Calculated properties

| crystal | symmetry | system | theory | remark | result |
|---|---|---|---|---|---|
| alpha-Al2O3 | R-3c | interstitial Co | DD-RSH-CAM | this charge state isn't settled | distance from the Co atom to its nearest neighbour, O (charge +3) 1.86 Å; distance from the Co atom to its nearest neighbour, O (charge +2) 1.98 Å; distance from the Co atom to its nearest neighbour, O (charge +1) 2.03 Å; distance from the Co atom to its nearest neighbour, O (charge -2) 2.01 Å |
| monoclinic HfO2 | P2_1/c, no. 14 | Ag substitutional on Hf, net spin 0 μB at charge -1 and 1 μB at charge -2 | DD-r²SCAN | - | mass-weighted displacement ΔQ between the charge states (-1/-2) 3.39 amu^½ Å; largest displacement of an atom between the charge states (-1/-2) 0.26 Å |
| beta-Si3N4 | P6_3/m, no. 176 | interstitial Rh atom, net spin 1 μB at charge +2 and 2 μB at charge +1 | HISS | a lower electronic state was found; such values missed their lab check | emission width at 0 K (electron capture at charge +2) 0.65 eV |
| SiHCl3 adsorbed on the Si-terminated HfSi(210) surface (b < c < a) | - | - | detailed balance with unit sticking on RPBE//rev-vdW-DF2 | the same calculation in rev-vdW-DF2 missed its lab check on binding energies; some starts fell apart, so it may be short-lived | log10 of the desorption rate constant in s⁻¹ (200 °C) 11.5; log10 of the desorption rate constant in s⁻¹ (300 °C) 12.4; log10 of the desorption rate constant in s⁻¹ (400 °C) 12.9 |
| amorphous indium gallium zinc oxide with an atomic ratio of In:Ga:Zn = 2:1:2 | - | O atom (bonded to 2 In and 2 Zn; 2.78 Å from the defect) at an O vacancy (charge 0; the missing O was bonded to 1 In and 3 Zn; nearest metals Zn at 1.5 Å, Zn at 1.6 Å, In at 2.0 Å, Zn at 3.1 Å and Ga at 3.6 Å) | r²SCAN | not checked against measurements; a learned potential made the glass; with the core hole its sign may differ | initial-state O 1s binding-energy shift (relative to its element's mean in the defect-free film) 0.17 eV; initial-state O 1s binding-energy shift (relative to the same atom without the defect) -0.02 eV |
| TiS | P-6m2, no. 187 | r2SCAN structure | HSE06 + Boltzmann transport with a constant mean free path | not checked against measurements | transverse orbital magnetoresistance Δρ/ρ (averaged over three axes, with field times mean free path at 100 T nm) 0.95 %; transverse orbital magnetoresistance Δρ/ρ (averaged over three axes, with field times mean free path at 1000 T nm) 75 %; longitudinal orbital magnetoresistance Δρ/ρ (averaged over three axes, with field times mean free path at 100 T nm) 0.024 %; longitudinal orbital magnetoresistance Δρ/ρ (averaged over three axes, with field times mean free path at 1000 T nm) 0.71 % |
| SrCdGe | Pnma, no. 62 | r2SCAN structure, axes b < a < c | GGA-PBEsol | - | ballistic conductance per area (across the (111) plane) 0.0956 ×10¹⁵ S/m² |
| N/Ti-terminated TiN(100) with adsorbed Ti(NH3)Br4 | - | - | r²SCAN+rVV10//rev-vdW-DF2 | the same calculation in rev-vdW-DF2 missed its lab check | formation energy (against Ti(s), HBr(g), NH3(g) and H2(g)) -10.59 eV |
| bare Mo(110) surface | - | reaction Mo(NtBu)2(NMe2)2 → Mo(NtBu)(NMe2)2* + NtBu* (Mo(NtBu)2(NMe2)2 = bis(tert-butylimido)bis(dimethylamido)molybdenum) at a full inhibitor layer of acetylacetone (enol) (bound by Hacac → C5H7O2* + ½ H2; 3.3 per nm²), 1.54 nm² cell, gas at 10 Pa | transition-state theory on rev-vdW-DF2//r²SCAN+rVV10 | not checked against measurements; from a constrained structure, not a true saddle; its electronic state is in doubt; the final products' energy is unknown; the inhibitors move aside, over an unknown barrier; with estimated vibrations | log10 of the net rate per site in s⁻¹, ignoring competing reactions (150 °C) -79.6; log10 of the net rate per site in s⁻¹, ignoring competing reactions (250 °C) -65.6; log10 of the net rate per site in s⁻¹, ignoring competing reactions (350 °C) -56.1 |
| bare MgO(100) | - | surface Mg atom (bonded to 5 O, and to Cl of the adsorbate; level with the adsorbate-free surface's top heavy atom; one of 2 alike) beside intact adsorbed AlCl3, coverage 0.71 per nm² | PBEsol ΔSCF on r²SCAN+rVV10 geometries | its lab check passed, but had no case like this | core-level Mg 2p3/2 binding-energy shift (relative to the substrate's own line) 0.75 eV |
| rock salt YS | - | (110) top surface, current in that plane and perpendicular to [1-10], single crystal with fully diffuse surfaces | r²SCAN + a Boltzmann size-effect model | not checked against measurements; its bulk resistivity comes from a calculation that missed its lab check | thin-film resistivity at 295 K (5 nm thick) 31.3 μΩ cm; thin-film resistivity at 295 K (10 nm thick) 27.3 μΩ cm; thin-film resistivity at 295 K (20 nm thick) 25.4 μΩ cm |
| InGaZnO4 (amorphous) | - | O atom (bonded to 1 In, 1 Ga and 1 Zn; to 1 In, 1 Ga and 2 Zn without the defect; 3.89 Å from the defect) at an O vacancy holding one H (charge -1; as H on metal; the missing O was bonded to 1 In, 1 Ga and 2 Zn; nearest metals Zn at 1.9 Å, Zn at 2.1 Å, In at 2.7 Å, Ga at 2.7 Å and Zn at 3.1 Å) | LAK on r²SCAN geometries | such values missed their lab check; a learned potential made the glass; metals trap two of the electrons, and in HSE06 such forms are almost never as stable as charge +1 | quadrupole coupling C_Q of ¹⁷O 3.52 MHz |
| Si0.5Ge0.5(100)-(2×1), with one H on each dimer atom | - | reaction Mo(CO)6 → Mo(CO)5* + CO, 1.22 nm² cell | optB88-vdW//r²SCAN+rVV10 | not checked against measurements; one random arrangement of the alloy | reaction energy (from the separated reactants to the adsorbed products) 0.11 eV; reaction energy (from the separated reactants to the separated products) 0.36 eV; desorption energy of the gaseous product 0.25 eV |
| gas-phase reaction BH2(NEt2) → BH3 + EtN=CHMe | - | - | transition-state theory on r²SCAN-D4//PBE0-D3(BJ) | not checked against measurements; the saddle lies below the separated products | log10 of the high-pressure rate constant in s⁻¹ (200 °C) -8.0; log10 of the high-pressure rate constant in s⁻¹ (300 °C) -4.2; log10 of the high-pressure rate constant in s⁻¹ (400 °C) -1.5 |
| removal of CO from gaseous Mo(CO)(PF3) to leave Mo(PF3) | - | - | PBE0-D3(BJ)//ωB97X-D3(BJ) | not checked against measurements; a ground state's spin is unsure | bond dissociation energy at 0 K 1.95 eV |
| pristine Au(111) | - | ordered monolayer of the thiol C8H18S (R-SH → RS* + ½ H2, R = octyl), 5.49 molecules per nm², 2 per cell | rev-vdW-DF2 | not checked against measurements; without the metal adatoms that real thiolates bind; without the herringbone reconstruction | reaction energy per molecule (from the uncoated surface and the gas, negative if favourable) -1.02 eV; reaction energy per area (from the uncoated surface and the gas, negative if favourable) -5.6 eV/nm² |
| Al substituting for Ga together with added H near the amorphous SiO2/amorphous InGaZnO4 interface (structural model 2) | - | 2.3 Å into the amorphous InGaZnO4 from interface 1 | HSE | one site in one model; not checked against measurements | binding energy (positive if bound) relative to a free H atom (Fermi level at the VBM of amorphous InGaZnO4) 5.40 eV; binding energy (positive if bound) relative to a free H atom (Fermi level at mid-gap of amorphous InGaZnO4) 4.08 eV; binding energy (positive if bound) relative to a free H atom (Fermi level at the CBM of amorphous InGaZnO4) 2.77 eV |
| w-AlN:Er with Er at 16.7% of cation sites | - | stress-free, one quasi-random Al40Er8N48 cell | r²SCAN+rVV10 | - | longitudinal sound speed along c at open circuit 8.32 km/s |
| gas-phase ligand exchange WH2Cp2 + AlCl3 → WH2CpCl + AlCpCl2 | - | - | ωB97M-V//ωB97X-D3(BJ) | not checked against measurements | reaction enthalpy at 298 K 171.3 kJ/mol; Gibbs energy of reaction at 100 °C and 1 bar 153.7 kJ/mol; Gibbs energy of reaction at 200 °C and 1 bar 149.2 kJ/mol; Gibbs energy of reaction at 300 °C and 1 bar 144.7 kJ/mol; Gibbs energy of reaction at 400 °C and 1 bar 140.1 kJ/mol |
| antipolar orthorhombic (Pbca) Hf0.5Zr0.5O2 doped with 6.25 cat.% Si | - | stress-free, one quasi-random Hf15Zr15Si2O64 cell | r²SCAN+rVV10 | not checked against measurements | energy relative to the polar Pca21 phase 15.0 meV per formula unit |
| dissociative ionization of gaseous RuH(PF3)2 into Ru(PF3)2 + H⁺ + 2 e⁻ by electron impact | - | - | B2GP-PLYP-D3(BJ)//ωB97X-D3(BJ) | not checked against measurements; a ground state's spin is unsure | thermochemical threshold energy at 0 K 16.39 eV |
| gas-phase ion-pair formation e⁻ + SnCl4(OMe2) → SnCl3(OMe2)⁺ + Cl⁻ + e⁻ | - | - | r²SCAN-D4//ωB97X-D3(BJ) | not checked against measurements | thermochemical threshold energy at 0 K 6.85 eV |
| the aqueous equilibrium C5H10NO4⁺ ⇌ C5H9NO4 + H⁺ | - | ligand, in any protonation state: L-glutamate | ωB97M-V/SMD//B3LYP-D4 with 12 explicit outer waters | the method's mean absolute error on like measurements is 1.1 log units | pKa at 25 °C 1.6; standard Gibbs energy of reaction at 25 °C 8.9 kJ/mol |
| one added water molecule (whole or as two hydroxyls) in amorphous In-Ga-Zn oxide (In:Ga:Zn = 5:1:6) | - | at a site beside a void where it rests at charge 0 as two hydroxyls, with O bonded to In at 2.16 Å, In at 2.23 Å, Zn at 2.42 Å, and O bonded to In at 2.17 Å, Zn at 2.19 Å, In at 2.25 Å | HSE | a learned potential made the glass; not checked against measurements, and a related check on crystals missed; one site in one model; includes a lasting rearrangement of the glass | energy as two hydroxyls less that as the whole molecule -0.84 eV |